Within r2SCAN+rVV10, an orthorhombic ScInSe3(010) slab (Cmc21) is found to have a surface energy of 0.13 J/m2.